Relaxed structures from a DFT study of interstitial O near the interface of HfO2 on Si(001)

They can include metastable forms and reference structures, such as a clean host or a free molecule. Learned potentials proposed many of the starting structures, and made any amorphous part.

A periodic cell (H4Hf39O91Si104), relaxed in r2SCAN:
238
Lattice="10.8885 0 0 0 10.8885 0 -0.3885 -0.5417 31.6355" pbc="T T T"
O 1.313 9.362 0.155
O 1.175 4.161 0.274
Si 7.635 8.394 0.395
Si 0.143 10.491 0.396
Si 5.354 10.718 0.421
Si 2.387 3.086 0.547
Si 10.85 5.204 0.641
Si 7.425 3.193 0.73
Si 5.81 4.988 0.723
Si 2.376 8.231 0.68
Si 1.212 1.329 1.671
Si 9.312 9.498 1.697
Si 6.515 1.353 1.835
Si 9.281 4.045 1.913
Si 3.953 4.126 1.925
Si 6.674 6.811 1.894
Si 3.91 9.518 1.866
Si 1.117 6.765 1.959
Si 7.993 0.003 3.104
Si 10.7 2.622 3.132
Si 2.531 0.033 3.163
Si 5.259 8.144 3.22
Si 10.61 8.171 3.196
Si 5.197 2.677 3.275
Si 2.562 5.464 3.264
Si 8.029 5.488 3.288
Si 9.328 1.33 4.532
Si 1.159 4.04 4.514
Si 1.135 9.546 4.511
Si 6.639 9.541 4.516
Si 3.848 1.339 4.615
Si 6.603 4.085 4.565
Si 3.883 6.831 4.613
Si 9.356 6.828 4.644
Si 5.263 -0.018 5.907
Si 10.673 -0.01 5.91
Si 2.491 2.72 5.932
Si 7.978 2.714 5.897
Si 5.239 5.441 5.938
Si 10.73 5.424 5.916
Si 2.492 8.195 5.912
Si 7.958 8.194 5.93
Si 1.133 1.361 7.274
Si 6.607 1.36 7.275
Si 3.858 4.085 7.289
Si 9.336 4.082 7.255
Si 1.169 6.804 7.293
Si 6.599 6.827 7.274
Si 3.88 9.53 7.264
Si 9.318 9.536 7.296
Si 2.518 0.008 8.605
Si 5.225 2.716 8.629
Si 10.681 2.734 8.63
Si 7.976 5.46 8.595
Si 5.223 8.166 8.633
Si 10.674 8.165 8.641
Si 7.957 0.005 8.659
Si 2.523 5.454 8.67
Si 6.593 4.122 9.935
Si 3.85 1.354 9.995
Si 9.326 1.389 9.992
Si 1.145 4.08 10.017
Si 3.895 6.813 10.026
Si 9.311 6.799 9.999
Si 1.172 9.539 9.969
Si 6.566 9.527 10.008
Si 10.723 0.034 11.32
Si 7.941 2.785 11.286
Si 7.906 8.127 11.35
Si 2.522 8.195 11.348
Si 5.191 0 11.371
Si 2.509 2.713 11.378
Si 5.261 5.432 11.365
Si 10.677 5.454 11.37
Si 6.551 1.464 12.614
Si 9.318 9.539 12.569
Si 3.905 4.057 12.719
Si 9.256 4.122 12.703
Si 1.2 6.808 12.697
Si 1.15 1.376 12.776
Si 6.567 6.777 12.794
Si 3.837 9.531 12.781
Si 7.952 0.081 13.808
Si 10.666 8.201 13.93
Si 10.618 2.784 14.043
Si 5.263 2.739 14.134
Si 2.597 5.442 14.068
Si 5.158 8.118 14.143
Si 2.513 0.03 14.19
Si 7.947 5.425 14.181
Si 6.633 9.63 15.143
Si 9.207 1.371 15.29
Si 1.029 4.247 15.347
Si 9.393 6.864 15.371
Si 1.103 9.46 15.404
Si 4.009 1.296 15.555
Si 6.586 4.07 15.611
Si 3.869 6.734 15.639
Si 8.083 8.431 16.421
Si 10.343 -0.218 16.534
O 1.69 3.275 16.51
Si 0.225 5.986 16.683
Si 1.94 7.664 16.656
Si 5.569 0 16.774
Si 7.671 2.336 16.798
Si 3.105 2.79 17.106
Si 5.139 5.245 17.117
O 9.175 9.563 17.174
O 6.638 1.142 17.334
O 7.007 7.721 17.367
O 4.068 4.038 17.589
O -0.216 0.448 18.006
H 8.394 2.873 17.976
O 5.021 9.942 18.018
H 2.137 8.094 18.058
O -0.032 5.423 18.178
O 5.724 5.836 18.529
O 2.758 2.13 18.554
Hf 5.993 7.987 19.081
Hf 9.305 10.224 19.279
Hf 1.072 1.378 19.503
O 7.746 9.029 19.455
O 3.908 7.865 19.599
O 1.715 10.265 19.566
O -0.221 2.837 19.785
O 6.029 3.172 19.837
O 8.648 6.163 19.846
Hf 3.706 9.975 19.757
O 8.168 0.883 19.886
Hf 10.173 4.846 19.95
O 4.505 0.972 20.173
Hf 4.088 3.103 20.249
O 10.171 8.728 20.266
O 2.557 4.463 20.502
Hf 6.87 4.949 20.451
O 8.573 3.777 20.668
O 5.494 9.56 20.688
O 10.545 0.368 20.782
O 6.582 7.105 20.765
Hf 6.403 0.587 20.882
O 2.12 1.878 21.15
O 4.868 5.047 21.112
Hf 3.355 6.545 21.142
Hf 8.466 7.818 21.159
Hf 9.242 2.007 21.385
O 0.411 5.249 21.528
Hf 0.888 9.547 21.499
O 1.546 7.612 21.592
O 2.971 10.023 21.683
O 7.59 9.944 21.93
O 7.32 1.897 22.165
O 4.161 2.815 22.29
Hf 1.704 3.754 22.286
O 9.177 6.304 22.414
O 4.427 7.581 22.364
O 6.954 4.906 22.511
O -0.183 2.792 22.574
O 5.31 0.347 22.742
Hf 3.279 0.839 22.753
O 10.159 8.69 22.792
Hf 5.7 8.999 22.83
O 3.061 5.369 22.948
Hf 0.195 6.725 23.003
O 7.465 7.951 23.244
O 1.056 -0.331 23.315
Hf 5.076 4.492 23.255
O 9.248 0.749 23.395
O 2.091 2.207 23.705
Hf 8.648 9.739 23.742
Hf 7.877 5.988 24.021
Hf 0.252 1.437 24.101
Hf 6.812 1.456 24.099
O 0.887 5.005 24.062
O 6.115 3.246 24.439
O 1.66 7.692 24.354
O 3.32 -0.293 24.512
O 5.768 5.983 24.524
O 6.744 10.324 24.549
O 9.967 6.637 24.84
O 4.989 8.561 24.78
Hf 2.648 5.953 24.953
O 3.718 4.205 25.111
O 8.583 4.413 25.213
Hf 1.685 9.546 25.281
O 0.279 2.828 25.548
O 5.129 1.335 25.565
O 8.967 9.599 25.706
O 0.76 0.372 25.823
O 8.047 1.497 25.759
Hf 10.547 4.771 25.77
O 7.683 7.042 25.845
Hf 4.816 10.268 25.906
Hf 5.706 7.224 26.129
Hf 4.388 2.96 26.453
O 1.438 5.623 26.548
O 3.683 6.806 26.492
Hf 9.451 7.742 26.582
Hf 7.8 3.275 26.816
O 0.401 8.655 26.766
O 3.092 9.46 26.805
O 5.94 4.18 26.91
O 6.255 9.172 27.067
Hf 8.034 -0.152 27.285
Hf 0.489 1.803 27.374
O 2.517 2.68 27.367
O 9.778 3.353 27.352
O 9.916 5.961 27.509
O 4.516 0.328 27.928
O 9.834 0.472 27.872
O 7.094 1.682 27.98
Hf 2.339 6.657 28.117
O 6.147 6.716 28.132
O 8.919 8.874 28.214
O 1.45 0.204 28.568
O 7.839 4.301 28.738
O 3.681 5.282 28.686
Hf -0.05 9.702 28.706
O 4.749 2.941 28.789
Hf 3.148 9.919 28.814
Hf 5.874 4.873 28.891
Hf 10.086 4.6 29.019
O 1.673 8.453 29.028
O 0.532 2.963 29.102
O 6.969 -0.446 29.189
Hf 2.504 3.622 29.171
O 1.204 5.36 29.184
Hf 6.398 8.477 29.185
Hf 5.664 1.154 29.275
O 4.42 8.448 29.26
O 7.508 7.364 30.512
O 10.194 10.246 30.514
O 4.433 -0.027 30.637
O 2.772 2.436 30.757
O 5.359 4.879 30.803
H 7.242 2.314 30.883
O 9.759 5.127 30.903
H 2.643 7.003 31.168
O 6.092 9.033 31.587

A periodic cell (H4Hf39O91Si104), relaxed in r2SCAN:
238
Lattice="10.8885 0 0 0 10.8885 0 -0.3885 -0.5417 31.6355" pbc="T T T"
O 1.35 9.326 0.156
O 1.224 4.128 0.264
Si 7.654 8.358 0.362
Si 0.182 10.457 0.404
Si 5.376 10.695 0.431
Si 2.439 3.05 0.515
Si 7.476 3.156 0.717
Si 5.851 4.947 0.719
Si 0.014 5.165 0.657
Si 2.417 8.196 0.67
Si 1.272 1.288 1.662
Si 9.349 9.441 1.679
Si 6.574 1.311 1.829
Si 9.337 3.99 1.911
Si 4.005 4.068 1.917
Si 6.729 6.766 1.881
Si 3.956 9.468 1.869
Si 1.18 6.719 1.963
Si 8.046 -0.053 3.096
Si 10.762 2.569 3.129
Si 2.583 -0.015 3.16
Si 5.314 8.092 3.212
Si 10.658 8.119 3.187
Si 5.253 2.623 3.269
Si 2.624 5.408 3.261
Si 8.088 5.439 3.275
Si 9.395 1.263 4.522
Si 1.227 3.979 4.513
Si 1.191 9.489 4.501
Si 6.7 9.479 4.511
Si 3.913 1.277 4.61
Si 6.669 4.027 4.551
Si 3.953 6.769 4.608
Si 9.42 6.764 4.638
Si 5.327 -0.082 5.902
Si 10.738 -0.075 5.907
Si 8.045 2.649 5.882
Si 2.564 2.656 5.932
Si 5.316 5.379 5.928
Si 10.796 5.359 5.91
Si 2.556 8.132 5.898
Si 8.022 8.126 5.924
Si 9.41 4.005 7.246
Si 1.206 1.289 7.27
Si 6.684 1.288 7.263
Si 3.951 4.016 7.278
Si 1.245 6.733 7.283
Si 6.677 6.75 7.275
Si 3.947 9.46 7.255
Si 9.391 9.458 7.289
Si 2.59 -0.066 8.604
Si 8.032 -0.074 8.645
Si 5.319 2.647 8.624
Si 10.756 2.658 8.626
Si 2.61 5.377 8.649
Si 8.061 5.379 8.595
Si 5.292 8.089 8.621
Si 10.751 8.086 8.636
Si 3.934 1.288 9.976
Si 9.41 1.293 9.982
Si 1.247 3.998 9.994
Si 6.7 4.031 9.95
Si 3.968 6.734 10.016
Si 9.411 6.702 10
Si 6.644 9.442 9.989
Si 1.245 9.457 9.968
Si -0.09 -0.054 11.327
Si 5.27 -0.076 11.338
Si 8.064 2.685 11.304
Si 5.34 5.348 11.343
Si 7.992 8.036 11.323
Si 2.589 8.105 11.347
Si 2.589 2.629 11.371
Si -0.072 5.37 11.366
Si 6.638 1.358 12.598
Si 9.396 9.429 12.564
Si 3.978 3.991 12.702
Si 9.476 3.975 12.694
Si 1.3 6.728 12.749
Si 3.898 9.472 12.738
Si 1.25 1.272 12.78
Si 6.663 6.678 12.758
Si 8.03 -0.035 13.797
Si -0.169 8.108 13.974
Si 5.303 2.624 14.08
Si -0.058 2.68 14.148
Si 8.112 5.286 14.051
Si 2.717 5.358 14.12
Si 5.238 8.072 14.054
Si 2.58 -0.078 14.206
Si 6.668 9.548 15.137
Si 9.359 1.186 15.257
Si 6.855 3.812 15.4
Si 9.468 6.685 15.378
Si 4.001 1.29 15.549
Si 1.36 4.05 15.521
Si 1.138 9.379 15.474
Si 3.96 6.792 15.607
Si 8.055 8.234 16.391
O 6.318 4.787 16.62
Si 10.285 10.458 16.617
Si 5.558 -0.04 16.743
Si 7.814 2.136 16.706
Si 0.345 5.819 16.711
Si 2.003 7.576 16.669
Si 2.766 2.748 16.95
Si 5.686 6.146 17.154
O 6.798 7.454 17.245
O 9.105 9.333 17.178
O 6.721 1.015 17.293
O 1.759 1.732 17.718
H 8.446 2.777 17.885
O 4.973 9.916 17.982
O 10.369 0.31 18.087
O 3.611 3.546 18.077
H 2.232 7.976 18.074
O -0.093 5.428 18.218
O 5.534 6.086 18.77
Hf 5.859 8.18 19.265
O 7.672 8.928 19.303
Hf 0.845 1.409 19.424
Hf 9.078 10.278 19.401
O 1.571 10.315 19.568
O 3.791 8.083 19.701
Hf 3.573 10.171 19.708
O 10.444 2.887 19.751
O 7.961 0.986 19.926
O 4.254 1.208 19.896
O 8.46 6.212 19.866
Hf 10.024 4.904 19.968
O 5.946 3.156 20.089
Hf 3.893 3.376 20.104
O 10.08 8.78 20.286
O 2.451 4.76 20.521
Hf 6.779 5.061 20.562
O 5.454 9.867 20.624
O 8.436 3.856 20.715
O 10.388 0.422 20.826
Hf 6.134 1.124 20.786
O 2.037 2.184 20.877
O 6.457 7.341 20.98
O 4.779 5.18 21.136
Hf 3.262 6.714 21.186
Hf 8.427 7.89 21.25
Hf 9.144 2.082 21.414
O 0.272 5.312 21.537
Hf 0.783 9.618 21.489
O 1.455 7.698 21.617
O 2.859 10.222 21.635
O 7.753 9.847 21.805
O 7.253 2.051 22.229
O 3.98 2.952 22.262
Hf 1.63 3.871 22.254
O 9.084 6.337 22.45
O 4.307 7.805 22.409
O 5.226 0.545 22.644
O -0.261 2.872 22.552
O 6.849 4.961 22.575
Hf 5.734 9.108 22.715
Hf 3.216 0.953 22.763
O 10.113 8.711 22.814
O 2.979 5.513 22.969
Hf 0.117 6.782 23.026
O 0.938 -0.27 23.331
Hf 4.933 4.559 23.261
O 7.436 8.019 23.349
O 9.148 0.864 23.424
O 1.968 2.288 23.623
Hf 8.619 9.814 23.735
Hf 0.158 1.527 24.098
Hf 6.791 1.54 24.138
O 0.824 5.079 24.079
Hf 7.797 6.044 24.076
O 6.706 10.408 24.333
O 1.581 7.775 24.369
O 3.261 -0.162 24.501
O 5.879 3.266 24.47
O 5.685 6.049 24.544
O 4.985 8.672 24.764
O 9.898 6.696 24.866
Hf 2.58 6.057 24.977
O 3.615 4.295 25.108
O 8.525 4.445 25.248
Hf 1.609 9.636 25.267
O 0.234 2.907 25.548
O 5.168 1.337 25.652
O 8.843 9.657 25.723
O 0.701 0.462 25.817
O 7.99 1.554 25.81
Hf 10.5 4.848 25.792
O 7.627 7.056 25.909
Hf 4.726 10.309 25.923
Hf 5.653 7.319 26.112
Hf 4.42 3.048 26.384
O 3.639 6.903 26.502
O 1.393 5.708 26.578
Hf 9.384 7.812 26.6
O 0.319 8.767 26.742
O 3.015 9.552 26.799
Hf 7.81 3.328 26.91
O 5.957 4.24 26.912
O 6.215 9.263 27.061
Hf 7.995 -0.09 27.346
O 2.521 2.732 27.334
Hf 0.486 1.874 27.374
O 9.79 3.432 27.388
O 9.889 6.042 27.543
O 9.81 0.547 27.889
O 4.474 0.356 27.981
O 7.092 1.743 28.065
Hf 2.341 6.717 28.148
O 6.095 6.782 28.125
O 8.875 8.947 28.238
O 1.424 0.266 28.572
O 3.687 5.331 28.684
Hf -0.081 9.768 28.692
O 4.738 2.993 28.756
O 7.83 4.368 28.775
Hf 3.106 9.974 28.839
Hf 5.86 4.939 28.895
Hf 10.122 4.674 29.047
O 1.625 8.504 29.01
O 0.556 3.019 29.107
Hf 2.535 3.649 29.147
O 6.918 -0.404 29.219
O 1.217 5.41 29.211
O 4.355 8.465 29.241
Hf 6.346 8.517 29.195
Hf 5.616 1.206 29.307
O 7.484 7.346 30.465
O 10.217 10.243 30.534
O 4.423 -0.031 30.671
O 2.813 2.425 30.716
O 5.352 4.86 30.808
H 7.297 2.282 30.874
O 9.791 5.131 30.944
H 2.677 6.982 31.145
O 6.098 9.002 31.565

A periodic cell (H4Hf39O91Si104), relaxed in r2SCAN:
238
Lattice="10.8885 0 0 0 10.8885 0 -0.3885 -0.5417 31.6355" pbc="T T T"
O 1.339 9.333 0.152
O 1.214 4.143 0.254
Si 7.656 8.369 0.365
Si 0.171 10.462 0.399
Si 5.381 10.709 0.418
Si 2.417 3.054 0.52
Si -0.005 5.172 0.641
Si 7.462 3.163 0.717
Si 5.838 4.955 0.72
Si 2.408 8.203 0.664
Si 1.254 1.294 1.661
Si 9.343 9.452 1.684
Si 6.564 1.318 1.83
Si 9.325 3.998 1.907
Si 3.99 4.074 1.913
Si 1.163 6.726 1.949
Si 6.718 6.776 1.877
Si 3.951 9.48 1.853
Si 8.035 -0.045 3.096
Si 10.747 2.578 3.127
Si 2.575 -0.008 3.151
Si 5.302 8.102 3.205
Si 10.65 8.126 3.183
Si 5.24 2.631 3.265
Si 2.605 5.416 3.251
Si 8.076 5.448 3.271
Si 9.382 1.272 4.521
Si 1.214 3.987 4.51
Si 6.656 4.035 4.545
Si 1.183 9.496 4.494
Si 6.688 9.487 4.508
Si 3.901 1.284 4.606
Si 3.937 6.776 4.597
Si 9.408 6.773 4.634
Si 5.314 -0.074 5.899
Si 10.727 -0.069 5.899
Si 2.552 2.664 5.928
Si 8.03 2.657 5.878
Si 5.299 5.385 5.919
Si 10.782 5.368 5.907
Si 2.543 8.139 5.892
Si 8.011 8.135 5.921
Si 9.394 4.013 7.24
Si 3.933 9.466 7.25
Si 1.192 1.295 7.262
Si 6.671 1.296 7.261
Si 3.938 4.022 7.279
Si 1.232 6.742 7.279
Si 6.658 6.757 7.262
Si 9.382 9.468 7.286
Si 2.574 -0.06 8.597
Si 8.021 -0.065 8.643
Si 5.305 2.649 8.627
Si 10.742 2.665 8.616
Si 2.599 5.39 8.646
Si 8.037 5.386 8.582
Si 5.277 8.095 8.612
Si 10.739 8.095 8.635
Si 6.683 4.042 9.949
Si 3.919 1.281 9.976
Si 9.398 1.307 9.98
Si 1.232 4.006 9.979
Si 3.958 6.747 10.017
Si 9.381 6.713 9.982
Si 6.631 9.444 9.978
Si 1.238 9.464 9.97
Si 5.255 -0.093 11.337
Si -0.105 -0.047 11.322
Si 8.05 2.7 11.304
Si -0.104 5.377 11.333
Si 5.327 5.361 11.347
Si 7.968 8.04 11.32
Si 2.578 2.64 11.356
Si 2.586 8.12 11.358
Si 6.619 1.356 12.574
Si 9.372 9.438 12.552
Si 3.957 4 12.696
Si 9.456 4.006 12.693
Si 1.255 6.733 12.707
Si 1.246 1.282 12.764
Si 6.652 6.682 12.772
Si 3.92 9.448 12.78
Si 7.993 -0.039 13.783
Si 10.699 8.115 13.95
Si 5.306 2.631 14.055
Si -0.084 2.681 14.119
Si 8.111 5.321 14.071
Si 2.647 5.366 14.075
Si 5.244 8.03 14.133
Si 2.593 -0.049 14.192
Si 9.319 1.216 15.219
Si 6.679 9.544 15.168
Si 6.837 3.834 15.386
Si 9.452 6.741 15.399
Si 1.142 9.401 15.408
Si 1.299 4.063 15.503
Si 4.006 1.324 15.564
Si 3.864 6.727 15.609
O 6.214 4.816 16.533
Si 8.102 8.311 16.481
Si 10.366 10.558 16.549
Si 1.956 7.608 16.638
Si 7.809 2.175 16.703
Si 0.32 5.848 16.698
Si 5.575 -0.018 16.755
Si 2.902 2.971 16.892
O 9.205 9.459 17.203
O 6.729 1.047 17.295
Si 4.918 5.39 17.286
O 6.995 7.685 17.451
O 3.912 4.096 17.624
H 8.48 2.803 17.867
O 10.597 0.446 17.989
H 2.192 8.017 18.041
O 5 9.946 18.009
O 2.342 2.235 18.235
O -0.045 5.424 18.215
O 5.404 6.025 18.695
Hf 5.905 8.093 19.105
Hf 9.232 10.289 19.277
Hf 0.97 1.457 19.473
O 7.668 9.119 19.465
O 1.637 10.344 19.55
O 3.798 8.012 19.644
Hf 3.625 10.09 19.729
O 10.551 2.904 19.791
O 5.964 3.349 19.79
O 8.554 6.25 19.846
O 8.093 0.964 19.886
O 4.462 1.108 20.029
Hf 10.076 4.925 19.971
Hf 4.046 3.238 20.251
O 10.102 8.799 20.268
O 2.513 4.58 20.483
Hf 6.803 5.067 20.499
O 8.485 3.866 20.7
O 5.406 9.673 20.692
O 10.458 0.433 20.784
O 6.503 7.233 20.821
Hf 6.326 0.663 20.86
O 2.092 1.995 21.071
Hf 3.29 6.647 21.145
O 4.808 5.136 21.184
Hf 8.396 7.92 21.18
Hf 9.163 2.082 21.381
O 0.347 5.328 21.524
Hf 0.82 9.632 21.484
O 1.48 7.697 21.601
O 2.9 10.142 21.652
O 7.529 10.006 21.926
O 7.233 1.97 22.154
O 4.117 2.886 22.274
Hf 1.639 3.84 22.26
O 9.113 6.386 22.409
O 4.338 7.679 22.39
O 6.898 4.971 22.546
O -0.243 2.865 22.557
O 5.234 0.429 22.719
Hf 3.21 0.919 22.757
O 10.097 8.774 22.799
Hf 5.644 9.072 22.826
O 2.984 5.444 22.95
Hf 0.131 6.805 23.004
O 1.003 -0.239 23.298
Hf 5.004 4.568 23.279
O 7.415 8.032 23.274
O 9.172 0.838 23.397
O 2.022 2.299 23.672
Hf 8.585 9.819 23.752
Hf 7.823 6.063 24.035
Hf 0.186 1.52 24.086
Hf 6.75 1.53 24.094
O 0.818 5.082 24.059
O 1.596 7.769 24.357
O 3.266 -0.216 24.507
O 6.034 3.308 24.46
O 5.713 6.059 24.532
O 6.671 10.399 24.527
O 9.905 6.709 24.841
O 4.935 8.631 24.785
Hf 2.582 6.029 24.953
O 3.659 4.285 25.112
O 8.531 4.475 25.216
Hf 1.632 9.62 25.279
O 0.233 2.898 25.542
O 5.074 1.395 25.573
O 8.894 9.663 25.712
O 0.698 0.442 25.807
O 7.983 1.558 25.762
Hf 10.494 4.839 25.77
O 7.628 7.097 25.866
Hf 4.766 10.332 25.91
Hf 5.65 7.295 26.138
Hf 4.357 3.037 26.443
O 3.629 6.867 26.497
O 1.384 5.687 26.55
Hf 9.394 7.804 26.588
Hf 7.762 3.333 26.824
O 0.339 8.733 26.758
O 3.041 9.526 26.798
O 5.91 4.251 26.91
O 6.209 9.238 27.069
Hf 7.988 -0.087 27.302
Hf 0.45 1.863 27.366
O 2.478 2.741 27.356
O 9.742 3.411 27.352
O 9.871 6.025 27.515
O 4.475 0.374 27.942
O 9.793 0.534 27.879
O 7.057 1.743 27.998
Hf 2.301 6.699 28.126
O 6.096 6.774 28.135
O 8.867 8.936 28.22
O 1.415 0.256 28.554
O 7.806 4.357 28.743
O 3.647 5.328 28.697
Hf -0.085 9.758 28.69
O 4.713 2.993 28.762
Hf 3.111 9.963 28.812
Hf 5.841 4.928 28.892
Hf 10.05 4.65 29.02
O 1.637 8.498 29.013
O 0.498 3.008 29.1
O 6.931 -0.388 29.194
Hf 2.473 3.657 29.169
O 1.166 5.401 29.185
Hf 6.375 8.527 29.192
Hf 5.619 1.209 29.285
O 4.39 8.503 29.261
O 7.504 7.357 30.471
O 10.206 10.24 30.527
O 4.442 -0.001 30.661
O 2.778 2.419 30.715
O 5.347 4.864 30.807
H 7.275 2.288 30.869
O 9.761 5.115 30.925
H 2.664 6.987 31.137
O 6.113 9.021 31.559

A periodic cell (H4Hf39O91Si104, charge -2), relaxed in r2SCAN:
238
Lattice="10.8885 0 0 0 10.8885 0 -0.3885 -0.5417 31.6355" pbc="T T T"
O 1.296 9.343 0.16
O 1.177 4.151 0.268
Si 7.611 8.371 0.402
Si 0.138 10.485 0.42
Si 5.322 10.689 0.436
Si 2.388 3.075 0.569
Si 5.806 4.973 0.742
Si 10.855 5.19 0.671
Si 2.358 8.22 0.716
Si 7.412 3.174 0.754
Si 1.211 1.317 1.696
Si 9.295 9.482 1.703
Si 6.495 1.327 1.845
Si 9.281 4.029 1.933
Si 3.948 4.115 1.948
Si 6.665 6.795 1.915
Si 3.892 9.503 1.902
Si 1.11 6.748 1.997
Si 7.983 -0.016 3.117
Si 2.521 0.025 3.195
Si 10.697 2.606 3.157
Si 5.251 8.126 3.244
Si 10.591 8.158 3.215
Si 5.185 2.655 3.292
Si 2.561 5.449 3.294
Si 8.026 5.474 3.305
Si 1.159 4.021 4.548
Si 1.12 9.531 4.536
Si 6.633 9.524 4.54
Si 9.324 1.309 4.556
Si 6.598 4.065 4.583
Si 3.882 6.813 4.649
Si 3.841 1.325 4.65
Si 9.346 6.814 4.673
Si 5.257 -0.03 5.924
Si 10.662 -0.026 5.933
Si 7.979 2.694 5.91
Si 10.723 5.411 5.929
Si 2.487 8.178 5.927
Si 2.494 2.701 5.966
Si 5.241 5.425 5.958
Si 7.954 8.178 5.95
Si 1.127 1.339 7.301
Si 6.606 1.344 7.291
Si 3.87 4.067 7.321
Si 9.339 4.062 7.272
Si 1.164 6.786 7.307
Si 6.599 6.81 7.298
Si 3.875 9.514 7.281
Si 9.313 9.517 7.324
Si 2.519 -0.01 8.617
Si 5.243 2.698 8.648
Si 10.674 2.712 8.64
Si 7.987 5.448 8.601
Si 5.216 8.146 8.632
Si 7.953 -0.005 8.663
Si 2.515 5.435 8.667
Si 10.677 8.143 8.652
Si 3.852 1.341 10.005
Si 9.322 1.37 10.009
Si 1.142 4.06 10.024
Si 6.625 4.106 9.959
Si 3.88 6.795 10.017
Si 9.326 6.773 10.017
Si 1.171 9.519 9.988
Si 6.559 9.514 10.005
Si 10.717 0.019 11.317
Si 7.986 2.779 11.316
Si 5.242 5.413 11.323
Si 7.911 8.117 11.317
Si 2.518 8.16 11.345
Si 5.19 -0.012 11.36
Si 2.506 2.694 11.378
Si 10.697 5.428 11.38
Si 6.545 1.465 12.596
Si 9.316 9.515 12.563
Si 3.908 4.046 12.707
Si 1.229 6.758 12.718
Si 6.547 6.765 12.722
Si 1.15 1.353 12.786
Si 9.339 4.084 12.771
Si 3.831 9.508 12.763
Si 7.968 0.095 13.759
Si 10.666 8.155 13.89
Si 5.232 2.704 14.102
Si 2.641 5.426 14.089
Si 7.882 5.389 14.082
Si 5.182 8.111 14.092
Si 2.492 -0.012 14.167
Si -0.149 2.773 14.169
Si 6.569 9.713 15.078
Si 9.216 6.912 15.235
Si 9.213 1.354 15.281
Si 1.064 9.418 15.386
Si 3.923 1.317 15.548
Si 1.35 4.093 15.546
Si 6.56 4.042 15.558
Si 3.936 6.744 15.62
Si 7.979 8.487 16.344
Si 10.298 -0.265 16.513
O 9.936 6.116 16.482
Si 2.034 7.69 16.645
Si 5.506 0.036 16.737
Si 7.65 2.324 16.746
Si 2.94 2.971 16.899
Si 0.576 5.805 16.956
Si 5.16 5.216 17.086
O 9.115 9.537 17.166
O 6.6 1.149 17.32
O 6.942 7.723 17.308
O 4.058 4.028 17.604
H 8.34 2.88 17.941
O 10.618 0.407 18
H 2.321 8.272 17.978
O 5.001 9.927 17.972
O 2.405 2.335 18.327
O 0.454 5.387 18.506
O 5.788 5.755 18.518
Hf 5.996 7.991 19.032
Hf 9.249 10.217 19.276
Hf 1.014 1.384 19.446
O 7.744 8.965 19.423
O 3.932 7.864 19.593
O 1.694 10.29 19.554
Hf 3.695 9.976 19.692
O 10.588 2.817 19.787
O 8.665 6.136 19.837
O 8.105 0.876 19.876
O 4.336 1.043 19.976
O 5.991 2.991 20.043
Hf 10.191 4.847 20.021
Hf 3.953 3.154 20.175
O 10.144 8.739 20.292
Hf 6.867 4.941 20.421
O 2.512 4.538 20.532
O 5.507 9.706 20.624
O 8.532 3.763 20.669
O 6.574 7.093 20.728
O 10.504 0.362 20.776
Hf 6.269 0.88 20.772
O 4.848 5.048 21.037
O 2.091 1.947 21.079
Hf 3.358 6.592 21.139
Hf 8.427 7.833 21.16
Hf 9.236 1.994 21.374
Hf 0.878 9.569 21.475
O 0.386 5.244 21.613
O 1.54 7.629 21.592
O 2.971 10.045 21.641
O 7.634 9.891 21.903
O 7.339 1.919 22.181
O 4.048 2.881 22.24
Hf 1.72 3.78 22.319
O 4.465 7.638 22.325
O 9.175 6.336 22.427
O 6.929 4.947 22.484
O 5.271 0.464 22.649
O -0.191 2.797 22.566
Hf 3.228 0.855 22.727
O 10.2 8.721 22.849
Hf 5.721 9.101 22.755
O 3.077 5.427 22.958
Hf 0.199 6.755 23.027
Hf 5.055 4.519 23.212
O 7.438 7.947 23.247
O 1.084 -0.267 23.272
O 9.236 0.754 23.421
O 2.072 2.225 23.707
Hf 8.639 9.736 23.723
Hf 7.866 5.997 24.02
Hf 0.229 1.463 24.1
Hf 6.819 1.474 24.095
O 0.907 5.028 24.1
O 6.034 3.236 24.374
O 1.675 7.715 24.362
O 6.689 10.342 24.445
O 3.334 -0.267 24.485
O 5.76 5.973 24.527
O 4.992 8.574 24.762
O 9.969 6.648 24.856
Hf 2.657 5.975 24.979
O 3.698 4.219 25.12
O 8.577 4.415 25.233
Hf 1.686 9.571 25.273
O 5.153 1.335 25.602
O 0.27 2.851 25.551
O 8.876 9.608 25.717
O 0.76 0.397 25.81
O 8.014 1.502 25.783
Hf 10.55 4.801 25.794
O 7.686 7.041 25.845
Hf 4.808 10.267 25.897
Hf 5.711 7.247 26.108
Hf 4.396 2.971 26.445
O 3.7 6.827 26.51
O 1.449 5.663 26.581
Hf 9.444 7.769 26.587
O 0.371 8.712 26.726
O 3.075 9.494 26.791
Hf 7.828 3.273 26.865
O 5.966 4.157 26.912
O 6.244 9.183 27.065
Hf 8.031 -0.155 27.332
Hf 0.501 1.821 27.375
O 2.528 2.681 27.372
O 9.806 3.38 27.373
O 9.92 5.991 27.531
O 9.841 0.493 27.873
O 4.524 0.315 27.952
O 7.124 1.679 28.043
O 6.151 6.713 28.124
Hf 2.396 6.677 28.157
O 8.933 8.896 28.228
O 1.456 0.22 28.565
O 3.713 5.265 28.688
Hf -0.052 9.721 28.723
O 4.761 2.93 28.792
O 7.856 4.308 28.755
Hf 3.141 9.937 28.828
Hf 5.888 4.87 28.906
Hf 10.126 4.627 29.045
O 1.646 8.469 29.01
O 0.553 2.973 29.107
O 6.947 -0.475 29.207
Hf 2.525 3.614 29.19
O 1.24 5.37 29.205
O 4.338 8.371 29.2
Hf 6.334 8.456 29.208
Hf 5.666 1.148 29.309
O 7.469 7.346 30.504
O 10.21 10.261 30.526
O 4.401 -0.086 30.619
O 2.777 2.426 30.769
O 5.374 4.862 30.809
H 7.208 2.299 30.894
O 9.78 5.131 30.921
H 2.626 7.001 31.193
O 6.041 8.99 31.561
